DFT results

rev-vdW-DF2//r2SCAN+rVV10 predicts that MoO2Cl2 adsorbed on TiN(111), with a full layer of O in the places of the next N, and H on one O in three (0.93 nm² cell) (remark: not checked against measurements; crowded by its periodic images; the adsorbed molecule is an ion) has an adsorption energy of the intact molecule, negative when bound of -0.96 eV.
LAK on r2SCAN geometries predicts that an O atom (neighbours Ga at 1.87 Å (which has 4 O), Ga at 1.87 Å (3 O), Ga at 2.13 Å (5 O), In at 2.56 Å (6 O); 2.9 Å from the defect) at an O vacancy (charge +1; the missing O was bonded to 3 Ga and 1 Zn; nearest metals Ga at 1.7 Å, Ga at 2.0 Å, Ga at 2.4 Å, Zn at 2.6 Å and Ga at 3.6 Å) in amorphous InGaZnO_x (In/Ga/Zn molar ratio 1/4/1) (remark: a learned potential made the glass; this form is never the stable one in HSE06) has an atomic s spin population ρ<sub>s</sub> in the PAW sphere of 0.004 electrons and an atomic p spin population (PAW sphere) of 0.056 electrons.
HISS gives nitrogen substituting for oxygen in amorphous InGaZnO<sub>4</sub> with a low density of 4.75 g/cm³ (at an O site originally bonded to Ga at 1.83 Å, Ga at 1.85 Å, Zn at 1.90 Å) (remark: a learned potential made the glass; not checked against measurements, and a related check on crystals missed; one site in one model; includes a lasting rearrangement of the glass) a transition level (+1/−1) below E<sub>c</sub> of 1.25 eV and a transition level (+1/−1) above E<sub>v</sub> of 2.21 eV.
ωB97X-D3(BJ) predicts that gaseous NFCl2⁻ (doublet, in loosely held pieces, anion of: dichlorofluoroamine) has a zero point energy (ZPE) of 0.151 eV.
dielectric-dependent r2SCAN hybrid on r2SCAN geometries predicts that the 90° Shockley partial in Si in Fd-3m (Burgers vector 1/6⟨112⟩, line along ⟨110⟩, glide plane (111), core structure: glide set, with the single-period reconstruction, dipole array with cores 19 Å apart) (remark: not checked against measurements) has an E<sub>core</sub> + E<sub>el</sub> + E<sub>SF</sub> per unit length of dislocation of 0.613 eV/Å.
DD-PBE0 on r2SCAN geometries predicts that an extra Ag atom in amorphous SiO2 (Fermi level at mid-gap) (remark: not checked against measurements; a learned potential made the glass) has a ground-state charge state of 1 e.
r2SCAN-D4/SMD//B3LYP-D4 with no outer waters and a literature proton hydration energy predicts that the aqueous half-reaction [Ru(HO2)2(H2O)4]²⁺ + e⁻ ⇌ [Ru(HO2)2(H2O)4]⁺ (ligand, in any protonation state: peroxide) (remark: the same calculation in ωB97M-V/SMD missed its lab check; the method's mean absolute error on like measurements is 0.26 V) has a standard reduction potential E° versus the standard hydrogen electrode of 0.73 V.
rev-vdW-DF2 gives SiF(CH<sub>3</sub>)<sub>2</sub> adsorbed on the Ru(0001) surface a total net Bader charge summed over the adsorbate atoms of 0.04 e, an adsorption-induced work function shift Δφ for a surface area of 1.02 nm² per adsorbate of -0.54 eV and a highest harmonic wavenumber of the adsorbate of 3032 cm-1.